Simulation summary

formula	space group	method	remark	compression modulus [GPa]	measured
Mo₃S₅Te₃Zr	P3m1	rVV10	-	47	-
TaCu2	P6/mmm	EAM (force field)	-	138	-
MgO₆S₂	R3	SevenNet-0+D3(BJ) (machine-learned potential)	-	20	-
Ca3Sc4O9	R-3	MACE-MPA-0 (machine-learned potential)	-	130	-
TiRu2P2	I4/mmm	DFT (PBEsol)	-	227	-
CuGeTe	Pmn2₁	PET-MAD-S 1.6 (machine-learned potential)	-	70	-
ordered HfAs₀.₅P₀.₅	R3m	DFT (PBEsol)	-	145	-
AlCuMg₂Se₄	I-42m	PET-OMAD-S (machine-learned potential)	-	56	-
ordered Hf₀.₅Ti₀.₅Ta₃Si₂	Amm2	DFT (PBEsol)	-	207	-
CdCs₂F₆Li	I4/mmm	SevenNet-0 (machine-learned potential)	-	28	-
Zn2CdHgS4	P-42m	DFT (PBEsol)	-	69	-
CuInSn	F-43m	DFT (r2SCAN)	-	73	-
F₄HgSr	P4/mmm	BLYP	doubtful: the cell is unstable against strain in DFT	87	-
Y3Fe2Zn	P4/mmm	hybrid DFT (HSE06)	doubtful	60	-
CaAl₂Si₂O₈ (CAS2)	P-3	PET-OMAD-S (machine-learned potential)	-	99	CaAl2Si2O8 (anorthite, P-1): bulk modulus 84.2 GPa (single crystal, 298 K, adiabatic)
GaAlTe2	P-6m2	DFT-LDA	-	27	-
AlAs₃Ga₂	C222	DFT (PBEsol)	-	70	-
ordered TiPdCuIn₀.₅Al₀.₅	P-4m2	PET-OMat-S (machine-learned potential)	-	133	-
AlPd₆Y	P4/mmm	MACE-MPA-0 (machine-learned potential)	-	137	-
Co₄MnSc	F-43m	DFT (PBEsol)	-	166	-
Ag₂C₃CuN₃S₃	Cm	DFT (PBEsol)	-	39	-
Hf2NiS4	Cm	N12	-	80	-
ordered MgGe₀.₅Si₀.₅As₂	I-4	PET-OMat-S (machine-learned potential)	-	54	-
ReTe₂ (rhenium ditelluride)	P6₃/mmc	optB88-vdW	-	40	-